Computed values

At the BEEF-vdW level, In replacing Mg (InMg) in MgHfNiZn (F-43m, cubic) (1 in every 8 substituted) shows a mean density of states in a window of roughly ±0.4 eV centred on E_F of 0.510 states/eV per atom.
At the PBEsol level, Ta substituting for Nb (site 2 of 2) in Nb2TiSiC4 (P3m1) (1 in 8) shows a mean density of states in a window of roughly ±0.4 eV centred on E_F of 0.425 states/eV per atom.
According to optB86b-vdW, Hg replacing Al (HgAl) (site 1 of 2) in Nb12MoAl3 (Pmmm, orthorhombic) (1 in every 6 substituted) has a mean density of states in a window of roughly ±0.4 eV centred on E_F of 0.988 states/eV per atom.
According to r2SCAN, vanadium replacing Cr in LaCr2P2 (I4/mmm, tetragonal) (1 in every 10 substituted) (remark: doubtful) has a mean density of states in a window of roughly ±0.4 eV centred on E_F of 0.747 states/eV per atom, a degree of spin polarisation around E_F of 16.10 %, a net magnetic moment of the simulation cell (spin only) of 14.25 μB and a maximum site-projected spin moment of 2.001 μB.
According to PBEsol, Pd2PtSn4 (C2/m, monoclinic) has a mean density of states in a window of roughly ±0.4 eV centred on E_F of 0.355 states/eV per atom and an energy of mixing ΔE_mix (reference states: Pt3Sn4 and Pd3Sn4, both in space group R-3m) of 0.026 meV per atom.
At the HSE06 level, As-site Br (6-fold site) in WAs2 (C2/m) (8.33% Br) shows a mean density of states in a window of roughly ±0.4 eV centred on E_F of 0.342 states/eV per atom.
According to PBEsol, SrMg4La (F-43m) has a mean density of states in a window of roughly ±0.4 eV centred on E_F of 0.845 states/eV per atom.
At the r2SCAN level, a neutral Cu-on-Pt antisite (site 2 of 4) in Pt9Cu2In (P4/mmm) (24-atom cell) shows a mean density of states in a window of roughly ±0.4 eV centred on E_F of 0.779 states/eV per atom.
At the HSE06 level, a neutral Cu-on-Au antisite defect (CuAu) (site 3 of 3) in Ca6Au5Cu (C2/m, monoclinic) (36-atom simulation cell) shows a mean density of states in a window of roughly ±0.4 eV centred on E_F of 0.579 states/eV per atom.
According to LDA, a neutral vacancy on the Hf sublattice (VHf) in HfZrTi2N4 (P4/mmm, tetragonal) (32-atom simulation cell) has a mean density of states in a window of roughly ±0.4 eV centred on E_F of 0.353 states/eV per atom.
According to HSE06, C replacing N (CN) (next to 6 Nb) in Ta3Nb2N5 (P-6m2, hexagonal) (20% C-doped) has a mean density of states in a window of roughly ±0.4 eV centred on E_F of 0.224 states/eV per atom.
At the r2SCAN level, Mg replacing Zn (MgZn) in Sc4AgZn2In (R-3m, rhombohedral) (1 in every 8 substituted) shows a mean density of states in a window of roughly ±0.4 eV centred on E_F of 0.762 states/eV per atom.
According to HSE12s, a neutral Rh-on-Ta antisite defect (RhTa) in TaRuRh2 (P4/mmm, tetragonal) (32-atom simulation cell) has a mean density of states in a window of roughly ±0.4 eV centred on E_F of 0.562 states/eV per atom.
At the BEEF-vdW level, a neutral vacancy on the Fe sublattice (VFe) in Sc3FeC3 (Cmcm, orthorhombic) (28-atom simulation cell) shows a mean density of states in a window of roughly ±0.4 eV centred on E_F of 0.515 states/eV per atom, a degree of spin polarisation around E_F of 9.52 %, a net magnetic moment of the simulation cell (spin only) of 3.063 μB and a maximum site-projected spin moment of 0.975 μB.
At the PBEsol level, a neutral vacancy on the Pd sublattice (VPd) in Pt3Pd2Zn4 (P-3m1, trigonal) (36-atom simulation cell) shows a mean density of states in a window of roughly ±0.4 eV centred on E_F of 0.323 states/eV per atom.
At the r2SCAN+SOC level, Ti3Mo2Si3C8 (P3m1, trigonal) shows a mean density of states in a window of roughly ±0.4 eV centred on E_F of 0.321 states/eV per atom.
At the PBEsol level, Sn replacing Nb (SnNb) in CrNbCN (R3m, rhombohedral) (1 in every 7 substituted) shows a mean density of states in a window of roughly ±0.4 eV centred on E_F of 0.489 states/eV per atom, a degree of spin polarisation around E_F of 35.03 %, a net magnetic moment of the simulation cell (spin only) of 13.22 μB and a maximum site-projected spin moment of 1.962 μB.
According to HSE06, a neutral vacancy on the Ge sublattice (VGe) in Nb5BGe3 (P6_3/mcm, hexagonal) (36-atom simulation cell) has a mean density of states in a window of roughly ±0.4 eV centred on E_F of 0.391 states/eV per atom.
According to PBEsol, MoPd6Al (P4/mmm, tetragonal) has a mean density of states in a window of roughly ±0.4 eV centred on E_F of 0.693 states/eV per atom, a degree of spin polarisation around E_F of 11.00 % and a maximum site-projected spin moment of 0.369 μB.
According to optPBE-vdW, Ta4N5 (I4/m, tetragonal) has a mean density of states in a window of roughly ±0.4 eV centred on E_F of 0.207 states/eV per atom.
According to HSE06, a neutral Zn-on-Al antisite (site 1 of 3) in Ba2MgZn3Al4 (P-4m2) (30-atom cell) has a mean density of states in a window of roughly ±0.4 eV centred on E_F of 0.448 states/eV per atom.
According to PBEsol, a neutral Ge-on-Mn antisite defect (GeMn) in Mn2GeS4 (Fd-3m, cubic) (28-atom simulation cell) has a mean density of states in a window of roughly ±0.4 eV centred on E_F of 0.670 states/eV per atom, a degree of spin polarisation around E_F of -41.43 %, a net magnetic moment of the simulation cell (spin only) of 11.56 μB and a maximum site-projected spin moment of 1.930 μB.
At the TM level, a neutral vacancy on the As sublattice (VAs) (site 1 of 3) in Y6PAs5 (C2/m, monoclinic) (36-atom simulation cell) shows a mean density of states in a window of roughly ±0.4 eV centred on E_F of 0.208 states/eV per atom.
At the LDA level, As replacing S (AsS) in PtRh2S4 (I4_1/amd, tetragonal) (1 in every 16 substituted) shows a mean density of states in a window of roughly ±0.4 eV centred on E_F of 0.520 states/eV per atom.
At the MN15-L level, Pt2Si3 (P6_3/mmc, hexagonal) shows a mean density of states in a window of roughly ±0.4 eV centred on E_F of 0.232 states/eV per atom.
At the HSE06 level, Mo replacing W (MoW) in HfWSi (Pnma, orthorhombic) (25% Mo-doped) shows a mean density of states in a window of roughly ±0.4 eV centred on E_F of 0.319 states/eV per atom.
At the HSE06 level, Ga replacing Si (GaSi) (next to 6 Hf and 2 Si) in C49 hafnium disilicide (2.78% Ga-doped) shows a mean density of states in a window of roughly ±0.4 eV centred on E_F of 0.183 states/eV per atom.
According to LDA, Co replacing Ni (CoNi) in U2Ni2Sn (P4/mbm, tetragonal) (12.5% Co-doped) has a mean density of states in a window of roughly ±0.4 eV centred on E_F of 2.048 states/eV per atom, a degree of spin polarisation around E_F of 18.32 %, a net magnetic moment of the simulation cell (spin only) of 4.682 μB and a maximum site-projected spin moment of 0.557 μB.
At the PBEsol level, Y4Co4Ga (C2/m, monoclinic) shows a mean density of states in a window of roughly ±0.4 eV centred on E_F of 1.033 states/eV per atom.
According to r2SCAN, Ni2Si (dinickel silicide) (I4/mmm, tetragonal) has a mean density of states in a window of roughly ±0.4 eV centred on E_F of 0.516 states/eV per atom.
At the r2SCAN+rVV10 level, Ga replacing Al (GaAl) in NiAl (nickel monoaluminide) (I4_1/amd, tetragonal) (1 in every 18 substituted) shows a mean density of states in a window of roughly ±0.4 eV centred on E_F of 0.263 states/eV per atom.
At the SCAN+rVV10 level, Li2WF6 (P-31m, trigonal) shows a mean density of states in a window of roughly ±0.4 eV centred on E_F of 0.859 states/eV per atom.